formula & symmetry & system & theory & remark & result \\
\hline
rhombohedral Sb$_{2}$Te$_{3}$ & R$\bar{3}$m & vanadium-for-Sb substitution & HSE06 & this charge state isn't settled & nearest-neighbor V-Te distance (charge state -1) 2.88 angstrom; V off-site displacement, q = -1 0.22 angstrom \\
CdTe & - & vanadium-for-Cd substitution & HSE06 & - & nearest-neighbor V-Te distance (charge state +1) 2.69 angstrom; V off-site displacement, q = +1 0.07 angstrom; nearest-neighbor V-Te distance (charge state 0) 2.76 angstrom; V off-site displacement, q = 0 0.11 angstrom \\